Computed values

r2SCAN meta-GGA gives a Zn atom (bonded to 4 O at 1.96 to 2.09 Å) in amorphous In-Zn oxide (In:Zn = 2:1) (defect-free, quenched sample 6) (remark: such values missed their lab check; a learned potential made the glass; the sign means little, as η is near 1) a ⁶⁷Zn quadrupole coupling C_Q (eQV_zz/h) of -12.7 MHz and an EFG asymmetry parameter η of 1.
DD-r2SCAN predicts that a defect pair of a Ti dopant on a Si site and a P dopant on a Si site in beta-Si3N4 (most favourable atomic arrangement for each defect charge) (remark: not checked against measurements) has an ε(+/0) − Ev of 3.30 eV, a dε(+1/0)/dP, referenced to the VBM of 15 meV/GPa and a shift per unit pressure of the (+1/0) trap depth measured from the conduction band edge, EC − ET of -1 meV/GPa.